Computed values

formula & space group & theory & remark & Hill shear modulus [GPa] & polycrystalline Young's modulus (Hill) [GPa] & C11 [GPa] & C12 [GPa] & C13 [GPa] & C33 [GPa] \\
\hline
LiLuAg & P-62m & SevenNet-l3i5 (machine-learned potential) & doubtful: it relaxed to a cell whose proportions differ from the given one's by over 8% & 17.28 & 46.77 & 67.79 & 36.46 & 48.36 & 85.62 \\